[RPBE//rev-vdW-DF2] Al(CH₃)I₂(a) → Al(CH₃)I(a) + I(a) on the Mo(321) facet (remark: no saddle, as the path falls straight to the products; a reactant or product has no intact minimum): energy of the proposed path's top relative to the gas-phase reactant = -1.81 eV
[DFT (PBEsol)] supported Ti_5 cluster on bare MgO(100), unreacted with the surface (remark: the same calculation in r2SCAN+rVV10 missed its lab check): energy of the heaped or upright form less the flat-lying form = -1.32 eV
[DFT (PBEsol)] a-Al₂Sc, formed by rapid cooling of the melt (remark: a learned potential made the glass): density = 2.93 g/cm³, volume change from the Fd-3m crystal with as many atoms (uncertain by 0.5 points or more) = 4.9 %
[LAK on r2SCAN geometries] F-43m InP host with tellurium incorporated at 3.7% of the phosphorus lattice positions (7.3×10²⁰ cm⁻³), periodic dopant array, charge state q = 0, cell fixed to the undoped r2SCAN+rVV10 lattice, no SOC (remark: not checked against measurements): number of free electrons per dopant = 1
[ωB97M-V without VV10//ωB97X-D3(BJ)] gaseous InEt, name: ethylindium: dipole moment = 0.26 D
[PBEsol (partly with r2SCAN force constants) + T-matrix and Boltzmann transport] 4H-SiC, Mn_Si center, 4H, Si(k) site, charge state -2, 5 unpaired electrons, free-carrier scattering neglected, defect concentration 1 × 10²⁰ cm⁻³ (remark: the same calculation in r2SCAN missed its lab check on dopants that give free carriers; the defect's scattering is probably a little low; leaves out scattering by the defect's spin or reorientation): mean phonon-defect scattering rate from the force-constant change alone (2 THz) = 0.13 ns⁻¹, mean phonon-defect scattering rate from the force-constant change alone (3 THz) = 0.71 ns⁻¹, mean phonon-defect scattering rate from the force-constant change alone (4 THz) = 2.6 ns⁻¹, mean phonon-defect scattering rate from the force-constant change alone (6 THz) = 38 ns⁻¹, mean phonon-defect scattering rate from the force-constant change alone (8 THz) = 130 ns⁻¹, mean phonon-defect scattering rate from the force-constant change alone (12 THz) = 90 ns⁻¹
[HSE06-D3(BJ)//r2SCAN+rVV10] dimer-reconstructed Si(100)-(2×1) surface with each dimer atom capped by one Cl, etch step (*Ge)SiCl3 → *GeCl + SiCl2(g) (SiCl2 leaving; once the site has reacted with 2 Cl2; Ge in place of two of the site's Si neighbours), surface area of 1.18 nm² per cell (remark: r2SCAN+rVV10 missed its lab check on desorption; includes the strain of a crowded layer): reaction energy (to the separated products) = 1.39 eV, desorption energy of the gaseous product = 0.35 eV
[LAK ΔSCF on r2SCAN geometries] amorphous InGaZnO4, Zn atom (neighbours O at 1.89, 1.95 and 2.04 Å; H at 1.74 Å; nearest metal Ga at 3.02 Å; 1.74 Å from the defect) at an O vacancy holding one H (charge -1; as H on metal; the missing O was bonded to 1 In and 2 Zn; nearest metals Zn at 1.9 Å, In at 2.2 Å, Zn at 2.4 Å, Ga at 3.0 Å and Zn at 3.5 Å) (remark: not checked against measurements; a learned potential made the glass; metals trap two of the electrons, and in HSE06 such forms are almost never as stable as charge +1; without the cell's charged background, about 0.2 eV higher per unit of positive charge): core-level Zn 2p binding-energy shift (relative to its element's mean in the defect-free film) = 0.21 eV
[DFT (LDA)] polar o-ZrO₂ with 6.25% of the cations replaced by Al and 1.56% of the O sites left vacant as compensation, zero stress, single Zr₃₀Al₂O₆₃ SQS, single domain, axis 1 ∥ long axis, axis 3 ∥ P (fluorite reference) (remark: not checked against measurements): piezoelectric constant e31 = -1.23 C/m², piezoelectric constant e32 = -2.29 C/m², piezoelectric constant e15 = -0.28 C/m², piezoelectric constant e24 = 1.07 C/m²
[PBEsol ΔSCF on r2SCAN+rVV10 geometries] bare TiN(100), surface Ti atom (bonded to 5 N, and to F of the adsorbate; level with the adsorbate-free surface's top heavy atom; Ti-N 2.03 to 2.24 Å, Ti-adsorbate F 2.03 Å; one of 2 alike) beside intact adsorbed WF6, coverage 0.86 per nm² (remark: its lab check passed, but had no case like this): core-level Ti 2p3/2 binding-energy shift (relative to the substrate's own line) = 0.30 eV
[PBEsol (partly with r2SCAN force constants) + T-matrix and Boltzmann transport] AlN, Br_N center, charge state +2, free-carrier scattering neglected, defect concentration 1 × 10²⁰ cm⁻³ (remark: the same calculation in r2SCAN missed its lab check on dopants that give free carriers; the defect's scattering is probably a little low): mean phonon-defect scattering rate (2 THz) = 1.7 ns⁻¹, mean phonon-defect scattering rate (3 THz) = 25 ns⁻¹, mean phonon-defect scattering rate (4 THz) = 410 ns⁻¹, mean phonon-defect scattering rate (6 THz) = 98 ns⁻¹, mean phonon-defect scattering rate (8 THz) = 160 ns⁻¹, mean phonon-defect scattering rate (12 THz) = 130 ns⁻¹
[HSE06 on r2SCAN geometries] 4H-SiC (P63mc) with P on 1.56% of the Si sites (7.6×10²⁰ cm⁻³), periodic array of neutral dopants, site beside 4 C (quasi-cubic), at the undoped r2SCAN lattice, site symmetry 3m, no spin-orbit coupling (remark: this method missed its lab check; another form is close in energy, and other methods may prefer it): optical effective mass (undoped host with as many electrons in rigid bands) = 0.412 m_e, unscreened plasma energy (undoped host with as many electrons in rigid bands) = 1.59 eV
[RPBE on rescaled r2SCAN geometries (VASP)] Ag (Fm-3m), Sn on Ag's site at the intrinsic stacking fault on (111) (remark: not checked against measurements): segregation energy (on the site nearest the fault plane, negative if bound) = -0.022 eV
[DFT (PBEsol)] polar o-Hf₀.₅Zr₀.₅O₂ with 6.25% of the cations replaced by Y and 1.56% of the O sites left vacant as compensation, uniform switching with polar-spacer interchange, (111) film, ε_biax = -1%, one quasirandom Hf₁₅Zr₁₅Y₂O₆₃ cell (remark: not checked against measurements): switching barrier = 46.6 meV per formula unit, energy of the reversed state relative to the start, with the dopants left in place = 18.8 meV per formula unit, spontaneous polarization (half the charge switched along c) = 51.0 μC/cm²
[r2SCAN+rVV10] (3-dimethylaminopropyl)dimethylindium adsorbed on α-cristobalite SiO2(101) with 4.9 single silanols per nm², undissociated, 0.61 molecules/nm² (remark: this method missed its lab check): adsorption energy (negative if bound) = -0.85 eV
[RPBE//r2SCAN+rVV10] otherwise clean Ge(001) 2×1 surface with one substitutional Sb atom dimerised with the first atom, reaction H* + H* → H2(g) (recombinative desorption) at neighbouring atoms of two dimers in one row (Ge-H and Ge-H), A = 2.56 nm² per surface cell (remark: not checked against measurements): reaction energy (to the separated products) = 0.76 eV, reaction energy (to the adsorbed products, before desorption) = 0.78 eV, desorption energy of the gaseous product = -0.02 eV
[scalar-relativistic r2SCAN] free pair of neutral aluminum and niobium atoms, lowest-energy electronic solution found, interaction potential in units of the bare nucleus–nucleus Coulomb energy (remark: not checked against measurements): screening function (1.1 Å apart) = 0.00978, screening function (1.2 Å apart) = 0.00693, screening function (1.3 Å apart) = 0.00488, screening function (1.4 Å apart) = 0.00345, screening function (1.5 Å apart) = 0.00237, screening function (1.6 Å apart) = 0.00159
[rev-vdW-DF2] As substitutional at the S site of freestanding single-layer 1T-PtS₂ (remark: a lower bound, as the guest's own compounds aren't counted; not checked against measurements): formation energy when neutral (Pt-rich, with As from solid As) = 0.75 eV, formation energy when neutral (S-rich, with As from solid As) = 1.24 eV
[r2SCAN-D4//ωB97X-D3(BJ)] gaseous TiHCl, name: chlorohydridotitanium (remark: not checked against measurements): vertical ionization energy = 8.02 eV, adiabatic ionization energy = 7.73 eV, vertical electron affinity = 0.80 eV
[ωB97M-V/SMD//B3LYP-D4] H₂O₂ + Al(OH)₂(NHAl(OH)₂(H₂O))(H₂O) = Al(OH)₂(OOH)(H₂O) + Al(OH)₂(NH₂)(H₂O) (aqueous, left to right), solutes in molecular (undissociated) form, 1 M in pure water, implicit solvation only (remark: checked against only a few measurements): Gibbs energy of reaction at 25 °C = -21.0 kJ/mol, electronic energy of reaction = -9.9 kJ/mol
[RPBE + defect scattering theory] WSi2 (I4/mmm), off-center B on W's site (remark: not checked against measurements; only the initial slope, as a whole at.% may add far less): residual resistivity in the dilute limit (averaged over directions) = 110 μΩ cm per at.%
[r2SCAN+rVV10] BaTiO₃ perovskite, (001) film at +2% biaxial strain, space group Amm2 (remark: not checked against measurements): share of O in the valence band edge = 0.99, share of Ti in the conduction band edge = 0.91, share of O in the conduction band edge = 0.08
[r2SCAN+rVV10] (0001) face of wurtzite-structure ZnO after hydroxylation, carrying 5.6 OH bridges per nm², surface Zn atom (bonded to 3 O, and to O of the adsorbate; 1.4 Å below the adsorbate-free surface's top heavy atom; one of 2 alike) beside reacted acetylacetone (enol) (split into C5H7O2 (on Zn) and H (on O)), at a coverage of 0.92/nm² (remark: the slab has an unscreened polarization field; other products may be lower): shortest bond length Zn-O = 1.93 Å, longest bond length Zn-O = 1.95 Å, bond length Zn-O (to the adsorbate) = 2.01 Å
[scalar-relativistic r2SCAN] free pair of neutral phosphorus and hafnium atoms, lowest-energy state found, separate α and β spatial orbitals: expectation value of S² (0.25 Å apart) = 0.77, expectation value of S² (0.3 Å apart) = 0.77, expectation value of S² (0.35 Å apart) = 0.76, expectation value of S² (0.4 Å apart) = 0.75, expectation value of S² (0.45 Å apart) = 0.75, expectation value of S² (0.5 Å apart) = 0.75
[hybrid DFT (HSE06)] In₄AsP₃ (P4̄3m, cubic), Wᵢ center, alloy with an ordered atomic arrangement (remark: a lower state may be missing; this method missed its lab check on levels): zero phonon line (hole capture at charge +1) = 0.76 eV, relaxation energy (hole capture at charge +1) = 0.25 eV, mean phonon energy (hole capture at charge +1) = 28 meV, lower bound on the Huang Rhys factor (hole capture at charge +1) = 8.9, classical barrier to nonradiative capture (hole capture at charge +1) = 0.26 eV, emission peak if radiative (hole capture at charge +1) = 0.51 eV
[optB86b-vdW] a bilayer of MoSSe (Se-Mo-S from the bottom) on MoSe2 midway between AbA BcB and AbA CaC stacking, sites lettered from the bottom, anions in capitals, strained to a common lattice (remark: not checked against measurements; sensitive to the choice of valence shells): energy relative to AbA BcB stacking = 15.22 meV per unit cell, interlayer spacing between the facing atomic planes = 3.314 Å
[RPBE + transition-state theory with a kT/h prefactor] V_O defect in the vicinity of the interface between a-Al₂O₃ and the (112̄0) surface of ZnO, 0.5 Å into the ZnO from interface 1, total charge 0, reaction: the O vacancy + H2 → 2 H on its cations (remark: one path at one site in one model; the H2 is bound to the site; not checked against measurements): log10 of the zero-point-corrected forward rate per second (at 125 °C) = 4.2, log10 of the zero-point-corrected forward rate per second (at 400 °C) = 8.0, log10 of the zero-point-corrected reverse rate per second (at 125 °C) = -3.7, log10 of the zero-point-corrected reverse rate per second (at 400 °C) = 3.3
[DFT (r2SCAN)] CdS (F4̄3m, cubic), CTB on (111), rotational twin, periodic images 34 Å apart (remark: not checked against measurements; a shift away from the gap comes only from the repetition): calculated band gap narrowing = -0.007 eV, valence band edge relative to the perfect crystal's = 0.001 eV, conduction band edge relative to the perfect crystal's = 0.008 eV
[ωB97X-D3(BJ)] gaseous AlCl2(NEt2)⁺, doublet, cation of: dichloro(diethylamido)aluminium: Al-Cl distance (center to ligand) = 2.041 Å, Al-N distance = 1.900 Å, Cl-Al-Cl angle = 133 degrees, Cl-Al-N angle = 114 degrees
[r2SCAN+rVV10] polar orthorhombic (Pca21) Hf0.5Zr0.5O2 with Si on 9.38% of the cation sites, stress-free, one quasi-random Zr15Hf14Si3O64 cell, single domain, axis 1 the long one and 3 along the polarization as counted from fluorite: clamped-ion elastic constant C33 = 458 GPa
[rev-vdW-DF2] (0001) face of bare ruthenium, ordered monolayer of the sulfonic acid C8H18O3S (R-SO3H → RSO3* + ½ H2, R = octyl), areal density 3.17 nm⁻², 1-molecule supercell (remark: not checked against measurements): reaction energy per molecule (from the uncoated surface and the gas, negative if favourable) = -2.27 eV, reaction energy per area (from the uncoated surface and the gas, negative if favourable) = -7.2 eV/nm², work function of the uncoated surface = 5.38 eV
[transition-state theory on optB88-vdW//r2SCAN+rVV10] a-Al₂O₃ slab with 7.2 surface OH per nm², reaction O-H* + AlMe2(OiPr) → O-AlMe(OiPr)* + CH4 (AlMe2(OiPr) = isopropoxodimethylaluminium) at a full inhibitor layer of bis(dimethylamino)dimethylsilane (bound by SiMe2(NMe2)2 + H* → SiC4H12N* + C2H7N; 1.8 per nm²), cell footprint 1.11 nm², gas pressure set to 10 Pa (remark: not checked against measurements; one patch of a glass that a learned potential made; the slab has a lower form; with estimated vibrations): log10 of the net rate per site in s⁻¹, ignoring competing reactions (150 °C) = 1.3, log10 of the net rate per site in s⁻¹, ignoring competing reactions (250 °C) = 3.5, log10 of the net rate per site in s⁻¹, ignoring competing reactions (350 °C) = 3.7